First-principles data

formula & space group & system & method & result \\
\hline
YSbTe$_{4}$ & Pccm & - & optB86b-vdW & crystal density 6.71 g/cm3; formation energy with respect to competing phases 37 meV per atom; density of states at the Fermi level 0.28 per eV per atom \\
Tc$_{2}$Os$_{3}$C & P$\bar{6}$m2 & wavelength: 633, thickness: 10 & r2SCAN meta-GGA & smallest principal plasma frequency ħω_p 6.41 eV; E$_{p}$,mid/E$_{p}$,max of the three principal plasma energies 0.89; optical reflectance for 633 nm light 52 %; Q$_{LSP}$ (−ε′/ε″) at 633 nm 0.00; color coordinate L* 79; a* 1 \\
Cr$_{2}$ZrVO$_{6}$ & R3 & - & r2SCAN meta-GGA & calculated band gap 1.23 eV \\
SrAuHg$_{4}$ (21$\bar{3}$1) surface & P$\bar{6}$ & - & r2SCAN meta-GGA & surface energy per unit area 0.40 J/m^2 \\
Hg$_{2}$As$_{3}$P & P2$_{1}$ & temperature: 600, bands: hse06, carriers: holes, doping: 19 & AMSET without the carriers' screening of phonons (r2SCAN's bands fitted to HSE06's, with spin-orbit coupling) & Seebeck coefficient calculated with AMSET at 600 K and a hole concentration of 10¹⁹ cm⁻³ 435 uV/K; (S²σ)_max for hole doping (AMSET, T = 600 K) 25.4 μW/(cm K²); peak thermoelectric power factor (PF) for holes along the most favorable axis calculated with AMSET at 600 K 33.2 μW/(cm K²); AMSET peak σS² along the most favorable axis divided by σS² along the least favorable axis at equal p-type doping and 600 K 2.0; maximum p-type thermoelectric figure of merit at 600 K (assumed κ$_{L}$) 0.98 \\
LaRhSi & P2$_{1}$3 & - & PBEsol with the coupling to phonons & electronic specific heat coefficient γ 3.01 mJ/(mol K²) \\
IrOs$_{2}$O$_{6}$ & P4$_{2}$/mnm & - & GGA-PBEsol & bulk elastic modulus 305 GPa \\
Nb4Fe5Sb4 & P-43m & - & r2SCAN meta-GGA & max. atomic moment 2.06 μ_B; J$_{s}$ 0.11 T; abs(P(E$_{F}$)) 11 % \\
Tl$_{2}$LuSc$_{5}$Te$_{10}$ & C2/m & - & HSE06 hybrid DFT & calculated band gap 1.22 eV \\
Au$_{4}$WO$_{5}$ & I$\bar{4}$ & - & r2SCAN+U & formation enthalpy -0.75 eV atom⁻¹ \\
γ-molybdenum monocarbide & - & - & G0W0@r2SCAN & G0W0 electron lifetime at 2 eV 12.6 fs; λ$_{IMFP}$ of electrons at an energy of 2 eV (G0W0) 8.4 nm; λ$_{IMFP}$ of electrons at an energy of 5 eV (G0W0) 1.7 nm; τ$_{h}$ at 2 eV (G₀W₀) 11.4 fs; inelastic scattering length of holes at 2 eV in the G0W0 approximation 4.6 nm \\
Rb$_{3}$C$_{6}$F$_{2}$ & P$\bar{3}$m1 & - & r2SCAN meta-GGA & crystal density 3.30 g/cm3; formation energy with respect to competing phases 20 meV per atom; atomization energy per atom 5.58 eV atom⁻¹; density of states at the Fermi level 0.17 per eV per atom \\
LiRu2O4 & Fd-3m & - & r2SCAN meta-GGA & mean atomic volume 10.6 Å³ per atom \\
β′-MoO3 & P21/c & temperature: 900, bands: hse06, carriers: electrons, doping: 19 & perturbation theory (r2SCAN) & electronic dielectric constant supplied to AMSET 5.5 \\
ZnGa$_{3}$Al$_{4}$ & P4/mmm & - & r2SCAN meta-GGA & formation enthalpy 0.09 eV atom⁻¹ \\
SiO(SeO3) & Pnma & - & HSE06 hybrid DFT & calculated band gap 5.80 eV \\